Simulation summary

At the r2SCAN+rVV10 with independent particles and HSE06's gap level, triclinic LiZn3AlO8H8Br4Cl2 in P1, #1 shows a polarization anisotropy of the absorption onset of 2.64 eV, a high-frequency dielectric constant ε∞ in the independent-particle approximation of 3.92 and a theoretical maximum solar cell efficiency for a film 500 nm thick of 2.7 %.

According to r2SCAN with independent particles and r2SCANh's gap, trigonal Bi2Ti2O7 in P3_1, #144 (gap: own, wavelength: 589, thickness: 500) has a polarization anisotropy of the absorption onset of 0.00 eV, an α(589 nm) of 0.00 per μm, a theoretical maximum solar cell efficiency for a film 500 nm thick of 0.4 %, a high-frequency dielectric constant ε∞ in the independent-particle approximation of 5.95 and an Abbe number Vd of 15.3.

According to r2SCAN with independent particles and G0W0's gap, NaAgF4 in I4/mcm (gap: G0W0, wavelength: 193, thickness: 500) has a polarization anisotropy of the absorption onset of 0.11 eV, an α(193 nm) of 10.25 per μm, a theoretical maximum solar cell efficiency for a film 500 nm thick of 0.0 %, a high-frequency dielectric constant ε∞ in the independent-particle approximation of 2.59 and an Abbe number Vd of 38.3.

According to r2SCAN with independent particles and HSE06's gap, orthorhombic CuHgSeI in Pmma, #51 has a polarization anisotropy of the absorption onset of 0.32 eV, a high-frequency dielectric constant ε∞ in the independent-particle approximation of 7.16, a theoretical maximum solar cell efficiency for a film 30 nm thick of 7.8 % and an α(589 nm) of 2.23 per μm.

At the r2SCAN+U with independent particles and r2SCAN+U's gap level, monoclinic CaYCrTcO6 in P2_1, #4 shows a polarization anisotropy of the absorption onset of 0.11 eV, a high-frequency dielectric constant ε∞ in the independent-particle approximation of 5.69, an α(589 nm) of 0.00 per μm and a theoretical maximum solar cell efficiency for a film 30 nm thick of 3.1 %.

At the r2SCAN+U with independent particles and r2SCAN+U's gap level, rhombohedral FeMoO3 in R3c, #161 shows a polarization anisotropy of the absorption onset of 0.01 eV, a high-frequency dielectric constant ε∞ in the independent-particle approximation of 6.65, an α(589 nm) of 14.99 per μm and a theoretical maximum solar cell efficiency for a film 30 nm thick of 16.2 %.

At the r2SCAN+U with independent particles and r2SCAN+U's gap level, rhombohedral Fe2CrVO6 in R3, #146 shows a polarization anisotropy of the absorption onset of 0.38 eV, a high-frequency dielectric constant ε∞ in the independent-particle approximation of 6.92, an α(589 nm) of 2.46 per μm and a theoretical maximum solar cell efficiency for a film 30 nm thick of 9.9 %.

According to r2SCAN+U with independent particles and HSE06's gap, CuTiO3 in P-1 (gap: HSE06, wavelength: 193, thickness: 500) has a polarization anisotropy of the absorption onset of 0.10 eV, an α(193 nm) of 79.90 per μm, a theoretical maximum solar cell efficiency for a film 500 nm thick of 0.9 %, a high-frequency dielectric constant ε∞ in the independent-particle approximation of 5.02 and an Abbe number Vd of 18.7.

According to r2SCAN with independent particles and HSE06's gap, monoclinic KB3S5 in C2, #5 (gap: HSE06, wavelength: 589, thickness: 500) has a polarization anisotropy of the absorption onset of 0.08 eV, an α(589 nm) of 0.00 per μm, a theoretical maximum solar cell efficiency for a film 500 nm thick of 1.6 %, a high-frequency dielectric constant ε∞ in the independent-particle approximation of 4.40 and an Abbe number Vd of 14.7.

At the r2SCAN with independent particles and HSE06's gap level, rhombohedral PtS2 in R-3m, #166 (gap: HSE06, wavelength: 589, thickness: 500) shows a polarization anisotropy of the absorption onset of 0.25 eV, an α(589 nm) of 4.61 per μm, a theoretical maximum solar cell efficiency for a film 500 nm thick of 16.9 % and a high-frequency dielectric constant ε∞ in the independent-particle approximation of 11.72.

According to r2SCAN+U with independent particles and HSE06's gap, monoclinic Cu2NiTiO4 in P2/m, #10 (gap: HSE06, wavelength: 589, thickness: 500) has a polarization anisotropy of the absorption onset of 0.34 eV, an α(589 nm) of 0.00 per μm, a theoretical maximum solar cell efficiency for a film 500 nm thick of 16.0 % and a high-frequency dielectric constant ε∞ in the independent-particle approximation of 6.33.

According to r2SCAN+D4 with independent particles and HSE06's gap, rhombohedral ordered GaGe0.75Si0.25Se in R-3m, #166 has a polarization anisotropy of the absorption onset of 1.03 eV, a theoretical maximum solar cell efficiency for a film 500 nm thick of 26.5 %, a high-frequency dielectric constant ε∞ in the independent-particle approximation of 8.76 and an α(589 nm) of 2.34 per μm.